Compound, Space group, Case, Functional, Result
CaAg2SnO4, #15, -, r²SCAN+rVV10, formation enthalpy -1.65 eV per atom
Sc6HfNb5O24 (2-11) surface, #2, on: anion, r2SCAN meta-GGA, H adsorption energy at an anion site -2.94 eV